Computed values

Task: estimate the r2SCAN meta-GGA result for a single hafnium impurity atom in Zr5Sb3S (P6_3/mcm) (remark: it replaces Zr; with a chemical potential of -0.96 eV for the replaced atom).
Answer: heat of solution from its element -0.52 eV

Task: estimate the r2SCAN meta-GGA result for a dilute O-for-N substitution in Ti8CN7 (Fm-3m) (remark: with a chemical potential of -2.92 eV for the replaced atom).
Answer: heat of solution from its element -4.80 eV

Q: What does r2SCAN meta-GGA give for a single manganese impurity atom in hexagonal palladium monotelluride (remark: it replaces Pd; with a chemical potential of -0.49 eV for the replaced atom)?
A: The heat of solution from its element is -0.57 eV.

Task: estimate the r2SCAN meta-GGA result for a dilute Ru solute in 3R-CaSi2 (R-3m) (remark: it replaces Si; with a chemical potential of -0.07 eV for the replaced atom).
Answer: heat of solution from its element 1.25 eV

Task: estimate the r2SCAN meta-GGA result for a single copper impurity atom in SrRh2Ge2 (I4/mmm) (remark: it replaces Ge; with a chemical potential of -1.63 eV for the replaced atom).
Answer: heat of solution from its element 0.10 eV

Q: What does r2SCAN+rVV10 give for a single aluminum impurity atom in 1T-vanadium disulfide (P-3m1) (remark: it replaces V; with a chemical potential of -3.08 eV for the replaced atom)?
A: The heat of solution from its element is -2.35 eV.

Task: estimate the r2SCAN meta-GGA result for a dilute O-for-B substitution in τ-boride U2Co21B6 (remark: with a chemical potential of -0.57 eV for the replaced atom).
Answer: heat of solution from its element 0.51 eV

Q: What does r2SCAN meta-GGA give for a single iridium impurity atom in ScB9N (R-3m) (remark: it replaces Sc; with a chemical potential of -3.3 eV for the replaced atom)?
A: The heat of solution from its element is 1.97 eV.

Task: estimate the r2SCAN meta-GGA result for a dilute Mn solute in Nb5GaSn2 (I4/mcm) (remark: it replaces Nb; with a chemical potential of -0.39 eV for the replaced atom).
Answer: heat of solution from its element 0.14 eV

Task: estimate the r2SCAN meta-GGA result for a dilute C-for-Si substitution in ordered TiGe0.25Si1.75 (I2_12_12_1) (remark: with a chemical potential of -0.05 eV for the replaced atom).
Answer: heat of solution from its element 3.09 eV

Q: What does r2SCAN meta-GGA give for a dilute Ge solute in dhcp La (P63/mmc) (remark: it replaces La)?
A: The heat of solution from its element is -1.40 eV, the heat of solution at saturation is 0.92 eV and the change of volume is -43.2 Å³ per solute atom.

Q: What does r2SCAN meta-GGA give for a single platinum impurity atom in SrAg4Sb2 (R-3m) (remark: it replaces Ag; with a chemical potential of 0.0 eV for the replaced atom)?
A: The heat of solution from its element is -0.50 eV.

Q: What does r2SCAN+rVV10 give for a single manganese impurity atom in NiAs-type scandium monotelluride (remark: it replaces Sc; with a chemical potential of -0.45 eV for the replaced atom)?
A: The heat of solution from its element is 1.20 eV.

Q: What does r2SCAN meta-GGA give for a dilute Ca-for-Co substitution in dicobalt nitride (Co2N) (Pnnm) (remark: with a chemical potential of 0.0 eV for the replaced atom)?
A: The heat of solution from its element is -0.46 eV.

Q: What does r2SCAN meta-GGA give for a single palladium impurity atom in AlTiN2 (P4/mmm) (remark: it replaces Al; with a chemical potential of -2.23 eV for the replaced atom)?
A: The heat of solution from its element is 0.61 eV.

Q: What does r2SCAN meta-GGA give for a single niobium impurity atom in Ni2Ta9S6 (P-62m) (remark: it replaces Ta; with a chemical potential of -0.3 eV for the replaced atom)?
A: The heat of solution from its element is -0.48 eV.

Q: What does r2SCAN meta-GGA give for a single lanthanum impurity atom in B27 titanium monosilicide (remark: it replaces Ti; with a chemical potential of -1.54 eV for the replaced atom)?
A: The heat of solution from its element is 1.80 eV.

Q: What does r2SCAN meta-GGA give for a single phosphorus impurity atom in WC-type niobium nitride (P-6m2) (remark: it replaces N; with a chemical potential of -2.17 eV for the replaced atom)?
A: The heat of solution from its element is 0.80 eV.

Task: estimate the r2SCAN meta-GGA result for a dilute N-for-S substitution in lautite (CuAsS) (remark: with a chemical potential of -0.7 eV for the replaced atom).
Answer: heat of solution from its element 1.24 eV

Q: What does r2SCAN meta-GGA give for a single zinc impurity atom in niobium arsenide (NbAs) (I4_1md) (remark: it replaces As; with a chemical potential of -1.25 eV for the replaced atom)?
A: The heat of solution from its element is 1.91 eV.

Q: What does r2SCAN meta-GGA give for a single copper impurity atom in rock-salt zirconium nitride (remark: it replaces Zr; with a chemical potential of -2.72 eV for the replaced atom)?
A: The heat of solution from its element is 1.37 eV.

Q: What does r2SCAN meta-GGA give for a single platinum impurity atom in indium (In) (I4/mmm) (remark: it replaces In)?
A: The heat of solution from its element is -0.34 eV, the heat of solution at saturation is 1.52 eV and the change of volume is -20.1 Å³ per solute atom.

Q: What does r2SCAN meta-GGA give for a dilute Al solute in C15 TiCo2 (Fd-3m) (remark: it replaces Ti; with a chemical potential of -0.82 eV for the replaced atom)?
A: The heat of solution from its element is -1.12 eV.

Task: estimate the r2SCAN meta-GGA result for a single copper impurity atom in Co7NiSi16 (Fm-3m) (remark: it replaces Ni; with a chemical potential of -1.46 eV for the replaced atom).
Answer: heat of solution from its element -0.10 eV